Calculated properties

compound, system, theory, remark, ⁶⁷Zn C_Q [MHz]
a-InGaZnO₄ model prepared by cooling at 3 K/ps, "Zn atom (bonded to 4 O at 1.94 to 2.09 Å), quenched sample no. 7, free of defects", LAK on r2SCAN geometries, "such values missed their lab check; a learned potential made the glass; the sign means little, as η is near 1", 18.2